First-principles data

| compound | space group | system | method | remark | result |
|---|---|---|---|---|---|
| gaseous MoCl2 | - | name: molybdenum dichloride | binary-encounter-Bethe (BEB) theory on Hartree-Fock orbitals with an ωB97M-V threshold | not checked against measurements | total cross section for ionization by electron impact at 10 eV 0.0806 Å² |
| sinoite (Si₂N₂O) | - | aluminum on the silicon site next to boron on the silicon site, charge -1, spin 1/2, about C1 symmetry, nucleus: Al with 1 O at 1.71 Å and 3 N at 1.80 to 1.90 Å, part of the defect, 1.9 Å from the atom with the most spin | r²SCAN on HSE06 geometries | the isotropic part lacks core polarization | ²⁷Al Fermi contact coupling A_iso -24.6 MHz; ²⁷Al dipolar hyperfine coupling b (A_∥ = a_iso + 2b) 0.28 MHz |
| Ru in place of one Ti atom 1.3 Å below the Si-terminated C49-TiSi2(021) surface | - | axes a < c < b | rev-vdW-DF2 | the real surface would probably be partly covered by its own adatoms | height h of Ru above the top atoms of the bare surface -1.57 Å; Ru displacement from the ideal lattice site 0.33 Å; nearest Ru–Si separation 2.39 Å; Bader charge of the ruthenium atom -0.74 e; maximum relaxation distance of any host atom 0.32 Å |
| one F atom replacing one O atom in amorphous Ga-Zn oxide (Ga:Zn atomic ratio 5:1) | - | O site, d(O–Ga) = 1.90, 1.92 Å and d(O–Zn) = 2.01, 2.12 Å in the defect-free cell, E_F = E_CBM, chemical potentials from ½F₂ and ½O₂ | hybrid DFT (HSE06) | a learned potential made the glass; not checked against measurements; one site in one model; includes a lasting rearrangement of the glass | formation energy in charge state +1 -0.39 eV |
| reaction Mo(PhEt)2(g) + 32 H2O(g) → Mo(s) + 16 CO2(g) + 42 H2(g) | - | PhEt: ethylbenzene | CCSD(T) with measured sublimation enthalpies | - | enthalpy change of the reaction at 298 K 13.81 eV |
| Y- and V-codoped o-ZrO₂ (Pca2₁), Y at 9.38% and V at 9.38% of the cation sublattice | - | cell relaxed to zero stress, single Zr₂₆Y₃V₃O₆₄ SQS, all units switched together through Pbcm, oxygen penetrating the cation planes | DFT (r2SCAN) | not checked against measurements; the polar phase is strongly distorted | polarization reversal barrier 117.4 meV per formula unit; relative energy of the reversed state (initial state = 0, dopants not redistributed) 9.9 meV per formula unit; spontaneous polarization P_s (half the switched charge along c) 84.2 μC cm⁻² |
| Si vacancy with added H near the interface of pseudomorphic Si0.5Ge0.5 on Si(001) | - | 3.4 Å from interface 1 on the Si side | HISS | one site in one model; not checked against measurements | energy required to remove the H atom to a free neutral atom at fixed defect charge +1 3.19 eV; energy required to remove the H atom to a free neutral atom at fixed defect charge 0 3.37 eV; energy required to remove the H atom to a free neutral atom at fixed defect charge -2 2.89 eV; hydrogen binding energy referenced to the free atom (Fermi energy at the Si₀.₅Ge₀.₅ valence-band maximum, positive if favourable) 3.37 eV; BE w.r.t. free H atom (positive = bound, E_F at Si₀.₅Ge₀.₅ CB edge) 2.89 eV |
| F-modified TiN(100) (2.8 F nm⁻² added to the bare surface) | - | recoil ejection of TiF from the surface, TiF launched as a whole with 8.526 eV along the outward normal, its Ti having 5 bonds to surface N and lying 1.82 Å below the outermost atom, 0.71 nm² surface cell, T = 0 K, single trajectory | r²SCAN molecular dynamics | - | outward normal displacement Δz of TiF at 10.35 fs 0.51 Å; outward normal displacement Δz of TiF at 22.29 fs 1.04 Å; outward normal displacement Δz of TiF at 35.94 fs 1.53 Å; outward normal displacement Δz of TiF at 55.16 fs 2.06 Å; outward normal displacement Δz of TiF at 77.61 fs 2.51 Å; outward normal displacement Δz of TiF at 111.3 fs 3.04 Å |
| hexagonal Os | No. 194 | Mn on Os's site at the I2 stacking fault on (0001) | RPBE on r²SCAN geometries | not checked against measurements; this method finds another magnetic state | segregation energy at the site closest to the fault plane (negative = bound) -0.103 eV |
| Q³ α-cristobalite SiO₂(101) surface (4.9 SiOH nm⁻²) | - | band of the O-H stretch of weakly hydrogen-bonded OH bonded to Si (the 2nd highest in wavenumber of 3 such; 2 modes per cell) at the reacting site after the step O-H* + HfCp2Cl2 → O-Hf(C5H5)2Cl* + HCl, cell area 1.6 nm² | DFT (PBEsol) | such values missed their lab check in r2SCAN+rVV10; the product may have lower forms | mean harmonic wavenumber weighted by IR intensity 3572 cm-1 |
| isolated Bi adatom on Zn(0001) at an A step (square microfacet) | - | - | transition-state theory on r²SCAN+rVV10 | this method missed its lab check on barriers; only a scale, as the barrier is under 3 kT | push-out rate per path for descending the step at 25 °C 1.7e+11 s⁻¹; push-out rate per path for descending the step at 100 °C 2.6e+11 s⁻¹; push-out rate per path for descending the step at 250 °C 4.2e+11 s⁻¹; push-out rate per path for descending the step at 400 °C 5.5e+11 s⁻¹ |
| bare (010) surface of NiSi (space group Pnma, b < a and b < c) | - | surface Ni atom (bonded to H and 4 Si, and to Si of the adsorbate; 0.2 Å above the adsorbate-free surface's top heavy atom) beside intact adsorbed SiH2(NEt2)2, 0.44 nm⁻² coverage | RPBE ΔSCF on r²SCAN+rVV10 geometries | its lab check passed, but had no case like this; the thin slab distorts; the surface is metastable, as it has a lower form; its calibration, in a metal, may not carry over | BE(Ni 2p3/2) relative to the Fermi edge with single-line experimental calibration 853.68 eV |
| diamond cubic Si | No. 227 | aluminum on a lattice site next to boron on a lattice site, μ_tot(q = -1) = 1 μB, μ_tot(q = -2) = 0 μB | hybrid DFT (HSE06) | the pair isn't bound at some charges | trap level E_t − E_v (1-/2-) 0.45 eV; trap depth E_c − E_t (1-/2-) 0.69 eV |
| AlN(101̄0) slab with each top Al terminated by a single OH and each top N by a single H | - | surface O atom (bonded to Al, and to W of the adsorbate; level with the adsorbate-free surface's top heavy atom) beside intact adsorbed WF6, 1.08 nm⁻² coverage | HSE06 ΔSCF on r²SCAN+rVV10 geometries | its lab check passed, but had no case like this; the surface is metastable, as it has a lower form; partly dissociated, with a bond stretched by over 18%; at best metastable, as a reacted form is lower; a bond of the surface opens | binding energy E_b of the oxygen 1s level with respect to the vacuum level of the surface without adsorbates (calibrated to one measured line) 536.58 eV |
| S-doped InAlP₂ (P4̅m2), 3.12% S_P, 6.8×10²⁰ cm⁻³ | - | ordered alloy, periodic dopants in charge state q = 0, undoped lattice parameters from r2SCAN, w/o SOC | TASK on r²SCAN geometries | not checked against measurements | ε_F − ε_c for rigid undoped-host bands at matched electron concentration 0.159 eV; N(E_F) of the undoped host with rigid bands filled to the same electron concentration 4.7e+21 per eV per cm³ |
| amorphous In-Zn oxide (In:Zn = 1:2) | - | O atom (bonded to 1 In and 3 Zn; 3.31 Å from the defect) at interstitial H (charge +1; as a hydroxyl; nearest metals Zn at 2.2 Å, In at 2.5 Å, In at 2.7 Å, Zn at 2.8 Å and Zn at 2.9 Å) | DFT (r2SCAN) | not checked against measurements; a learned potential made the glass; without the cell's charged background, about 0.2 eV higher per unit of positive charge; with the core hole its sign may differ | O 1s binding energy shift without final-state effects, relative to the O average in the defect-free film 0.07 eV; initial-state O 1s core-level shift (CLS) from the same atom's binding energy in the pristine structure -0.03 eV |